- P-3m1 MgBr2(0001) on P63/mmc MoSe2(0001): r2SCAN+rVV10 separation work 0.224 J/m^2, closest atomic contact across the interface 3.67 Å, interfacial dipole shift -0.0898 eV
- HfS2(0001)/CrSBr(001): r2SCAN+rVV10 separation work 0.195 J/m^2, closest atomic contact across the interface 3.48 Å, interfacial dipole shift 0.0577 eV
- Dy on a Ga2AsP(110) substrate: r2SCAN with HSE06 band edges (remark: this method failed a lab check: a barrier's change between two contacts on one III–V crystal; this method failed a lab check: a barrier's change between two nitrides or other such compounds on Si or Ge; 4f levels left out) barrier height ΦBn 0.941 eV, barrier height ΦBp 0.866 eV
- coesite (silicon(IV) oxide): HSE06 calculated bandgap 7.71 eV; vs experiment: SiO2 (phase not stated): band gap 9.0 eV (300 K)
- (100)-oriented CoNi surface (Pmma): PBEsol surface energy γ 2.43 J/m^2
- a-BeCaO2 gate dielectric on GaN: r2SCAN (remark: a learned potential made the glass) mass density of the insulator 2.62 g/cc, electronic dielectric constant of the gate insulator 2.87
- Fm-3m Pt(100) on I4/mcm CoSn2(110): r2SCAN+rVV10 separation work 3.50 J/m^2, closest atomic contact across the interface 2.60 Å, contact potential difference Φ(Pt) − Φ(CoSn2) 1.39 eV
- BaTe(100)/RbDyO2(10-14) heterojunction, lattice match 2: r2SCAN+rVV10 with HSE06 band edges (remark: 4f levels left out) hole barrier from BaTe into RbDyO2 1.17 eV, electron barrier from RbDyO2 into BaTe -1.82 eV